Computed values

Formula	Symmetry	Theory	Result
MgZn7O8	P3m1, No. 156	r²SCAN	B0 147 GPa
Ba3Fe2SnO9	P-3m1, No. 164	r2SCAN+U	plasma frequency 1.64 eV; square root of the mean-square Fermi velocity 2.65 ×10⁵ m/s; resistivity–mean free path product (ρλ) 60.0 ×10⁻¹⁶ Ω m²; smallest principal plasma frequency 1.63 eV; highest plasma frequency ωp in any direction 1.66 eV; resistivity–mean free path product along the best axis 58.2 ×10⁻¹⁶ Ω m²
γ-Cu5Zn8	-	r²SCAN	⟨V_Bader⟩(Cu) 12.7 Å3; ⟨V_Bader⟩(Zn) 12.9 Å3
BaCr(PO4)2	P-3	r2SCAN+U	Ba 5p electron count per atom (filled states) 6.0; mean energy of the filled barium 5p states measured from the valence band edge -10.46 eV; Cr 3d electron count per atom (filled states) 3.9; mean energy of the filled chromium 3d states measured from the valence band edge -3.25 eV; P 3p electron count per atom (filled states) 1.0; mean energy of the filled phosphorus 3p states measured from the valence band edge -5.25 eV
Hf2NbIn	P4/mmm, No. 123	r²SCAN	In 5p electron count per atom (filled states) 2.4; occupied In 5p band center relative to the Fermi level -2.48 eV
LiO2	Pbca	HSE	calculated band gap Eg 2.1 eV
LiLa2VO6	P-1, No. 2	r²SCAN	O 2p electron count per atom (filled states) 4.8; mean energy of the filled oxygen 2p states measured from the valence band edge -2.02 eV
RbDy2CuSeS3	Cmcm, No. 63	r²SCAN	electron density-of-states effective mass 1.0 mₑ; CB effective density of states at room temperature 2.5e+19 cm^-3; energy difference between the first and second conduction bands 0.00 eV; valence-band hole effective mass 0.86 mₑ; density of states effective mass of holes 1.2 mₑ; effective density of states at the valence band edge at room temperature 3.5e+19 cm^-3
MnP2S6	C2	r2SCAN+rVV10 shifted to the HSE06 gap	index of refraction at 589 nm almost perpendicular to the ab-plane 2.75; refractive index n at 8° from [100] (λ = 589 nm) 3.20; refractive index for 589 nm light polarised parallel to the b-axis 3.24
Y3CoNi2	P4/mmm, No. 123	r²SCAN	E_form -0.2 eV per atom
RaSrPo2	R-3m, No. 166	r2SCAN+rVV10	electron density-of-states effective mass 0.93 mₑ; CB effective density of states at room temperature 2.3e+19 cm^-3; energy difference between the first and second conduction bands 1.88 eV; valence-band hole effective mass 0.65 mₑ; density of states effective mass of holes 0.78 mₑ; effective density of states at the valence band edge at room temperature 1.7e+19 cm^-3
Ti3Ta3Si4	Amm2, No. 38	r²SCAN	modulus of rigidity 124 GPa; E 305 GPa; Poisson's ratio σ 0.23; volumetric mass density 8.67 g/cm3; K 186 GPa; universal elastic anisotropy index 0.19
Ca2SCl2	R-3m, No. 166	r2SCAN+rVV10	splitting of the top two valence bands 0.00 eV
La2Rh3IrGa4	P-4m2, No. 115	r²SCAN	shortest Ir–Ga bond length 2.50 Å; shortest Rh–Ga bond length 2.50 Å; shortest La–Rh bond length 3.23 Å
Sr4ZnIr3O12	P-1, No. 2	r²SCAN	worst-axis resistivity scaling figure of merit ρ0 × λ 160 ×10⁻¹⁶ Ω m²; current spin polarisation P -100 %
HfZr3Fe4	P4/mmm	r²SCAN	bare conduction-electron plasma energy Ep 3.78 eV; minimum unscreened plasma energy over polarizations 3.18 eV; first (lowest) plasmon energy 18.29 eV; absorptance averaged over the solar spectrum in the opaque limit 43 %; T_lum (film thickness 10 nm) 20 %; spectral width of the hyperbolic regime 0.00 eV
LiAcSnSe3	P21/m	r2SCAN+rVV10	shortest Li–Se bond length 2.56 Å; shortest Sn–Se bond length 2.80 Å; shortest Ac–Se bond length 3.15 Å
strontium bromate	Cc, No. 9	GW (G0W0@r2SCAN)	calculated band gap Eg 7.6 eV
CsMgVBr6	C2, No. 5	r2SCAN+U+rVV10	magnetisation μ0M 0.073 T
GdO2	C2/m, No. 12	r2SCAN shifted to the HSE06 gap	photon energy hν at the 1 per micron onset of direct absorption 5.74 eV; calculated blueshift of the absorption onset from the bandgap 0.24 eV; photon energy hν at the 10 per micron onset of direct absorption 5.86 eV; direct absorption coefficient at 589 nm 0.00 per μm; limiting efficiency of a 0.5-micrometre-thick solar cell based on the direct absorption spectrum 0.0 %
CrNi3Pt4	I4/mmm, No. 139	r²SCAN	volume per atom 13 Å^3/atom
Ba2HgS5	Pnma	r2SCAN+rVV10 shifted to the HSE06 gap	na(589 nm) 2.42; refractive index for 589 nm light polarised parallel to the b-axis 2.41; real part of the refractive index for E ∥ c at 589 nm 2.28
Na2ZnSi2O6	C2/c, No. 15	r²SCAN	m*h (10° off [101]) 1.3 mₑ; m*h (17° off [10−1]) 4.7 mₑ; hole mass along the b-axis 5.5 mₑ
Ti6IrZn	Pm-3	r²SCAN	density of states at the Fermi level 0.75 per eV per atom
Li5IrO4	C2/m, No. 12	r2SCAN shifted to the HSE06 gap	refractive index at 589 nm at 6° to the c axis 1.79; refractive index for 589 nm light polarised parallel to the b-axis 1.90; refractive index (589 nm, nearly ⊥ bc plane) 2.00
La2SiO4Te	Pbcm, No. 57	r²SCAN	me* 5.00 mₑ
ZrCuZnSn	Pmmm, No. 47	r²SCAN	bare conduction-electron plasma energy Ep 4.81 eV; minimum unscreened plasma energy over polarizations 4.58 eV; first (lowest) plasmon energy 14.97 eV; absorptance averaged over the solar spectrum in the opaque limit 48 %; T_lum (film thickness 10 nm) 23 %; spectral width of the hyperbolic regime 0.00 eV
ErPtIn	P-62m, No. 189	r²SCAN	interband contribution to ε2 at 3 eV 12; interband contribution to ε2 at 5 eV 8.3
UNiSb2	P4/nmm	r²SCAN	real permittivity ε′ at 633 nm -2.7; optical dielectric constant (imaginary part, 633 nm) 15
Cs2CoI4	Pnma	r2SCAN+U+rVV10	modulus of rigidity 4.9 GPa; E 12.9 GPa; Poisson's ratio σ 0.32; volumetric mass density 4.39 g/cm3; K 12.0 GPa; universal elastic anisotropy index 0.41
YPdAsO	P4/nmm	r²SCAN	Y 4d electron count per atom (filled states) 1.4; occupied Y 4d band center relative to the Fermi level -4.59 eV; Pd 4d electron count per atom (filled states) 9.1; occupied Pd 4d band center relative to the Fermi level -3.94 eV; As 4s electron count per atom (filled states) 1.6; occupied As 4s band center relative to the Fermi level -11.78 eV
LiHfSnS4	Imma, No. 74	r²SCAN	real permittivity ε′ at 633 nm 8.9; optical dielectric constant (imaginary part, 633 nm) 4.5